Calculated properties

r²SCAN+rVV10 gives polar orthorhombic ZrO2 with Ce substituting for 9.38% of the cations (relaxed lattice parameters and positions (zero stress), one Zr29Ce3O64 SQS, no configurational averaging) a mean Bader charge on Ce atoms of 2.41 e, a mean Bader charge on Zr atoms of 2.69 e and a mean Bader charge on O atoms of -1.33 e.
r2SCAN gives an O atom (bonded to 2 In and 2 Zn; 2.86 Å from the defect) at interstitial H (charge -1; as a hydroxyl; nearest metals In at 2.2 Å, Zn at 2.4 Å, Zn at 2.5 Å, In at 2.5 Å and In at 2.9 Å) in amorphous multicomponent oxide with In, Ga and Zn cations in a mole ratio of 5:1:6 (remark: not checked against measurements; a learned potential made the glass; metals trap two of the electrons, and in HSE06 such forms are almost never as stable as charge +1; includes a lasting rearrangement of the glass; without the cell's charged background, about 0.2 eV higher per unit of positive charge; with the core hole its sign may differ) an initial-state chemical shift of the O 1s binding energy from its mean in the defect-free film of -0.20 eV and an O 1s binding energy shift in the initial-state approximation, relative to the same atom without the defect of 0.16 eV.
DD-r²SCAN gives a substitutional aluminum dopant (Al_C) in cubic diamond (carbon) (spin magnetic moments of 2 and 1 μB in charge states +1 and 0, respectively) (remark: such values missed their lab check) a vertical emission energy for radiative capture of an electron by the defect in charge state +1 of 5.18 eV, an E_opt (vertical), electron photoionization to the conduction band from charge 0 of 5.58 eV and a Franck-Condon photoionization energy for hole release from charge +1 of 0.40 eV.
PBEsol gives a periodic (110) heterostructure of alternating SrTiO3 and BaZrO3 perovskite layers (3 and 1 cation planes in turn, stress-free, space group Pmc21, pseudocubic axes a ≤ b, single domain at 0 K and fixed strain) (remark: the same calculation in r2SCAN+rVV10 missed its lab check; the cell is polar, so this may be a frozen ferroelectric's response; its symmetry isn't settled; omits the quantum motion that keeps real SrTiO3 non-polar) an orientationally averaged static dielectric constant of 138, an out-of-plane static dielectric constant of 101, a total (electronic + ionic) dielectric constant along a of 190, a b-axis static dielectric constant of 190 and a total (ionic + electronic) dielectric constant in the c direction of 34.8.
ωB97M-V//r²SCAN+rVV10 gives SiCl4 adsorbed on bare monoclinic ZrO2(001) (coverage 0.93 per nm², reacted: split into SiCl3 (on O and Zr) and Cl (on Zr), 1 Si-Cl bond opened) (remark: not checked against measurements; the surface is metastable, as it has a lower form; other products may be lower) a reactive adsorption energy relative to the gas-phase molecule (negative = exothermic) of -3.66 eV.
r²SCAN+rVV10 gives the etch step (*N)SiF3 + CHF3(g) → *N(CHF2) + SiF4(g) (CHF3 breaking the last Si-N back bond; once the site has reacted with 2 HF) on F/NH-terminated β-Si3N4(0001) (6.0 F/nm², 6.0 NH/nm²) (1.50 nm² surface cell) a transition-state Bader charge of the reacting Si atom of 3.36 e, a transition-state Bader charge of the reacting N atom of -2.15 e, a transition-state Bader charge of the reacting C atom of 1.63 e and a transition-state Bader charge of the reacting F atom of -0.86 e.
HSE06 gives an O vacancy near the interface of GeO2 on Ge(001) (3.5 Å into the amorphous GeO2 from interface 2, at a site bonded to 2 Ge) (remark: one site in one model) a total spin magnetisation in charge state -2 of 0.00 Bohr magnetons and a minimum Ge–Ge distance across the vacancy (q = -2) of 3.61 Å.
optB88-vdW//r²SCAN+rVV10 predicts that the reaction Ru(C6H6)(chd) → C12H13Ru* + H* (by C-H scission; Ru(C6H6)(chd) = (benzene)(1,3-cyclohexadiene)ruthenium) on bare Co(0001) (0.84 nm² cell) (remark: r2SCAN+rVV10 missed its lab check on barriers; a higher saddle may lie on the way; crowded by its periodic images) has a saddle-point energy relative to the isolated reactants of -0.74 eV.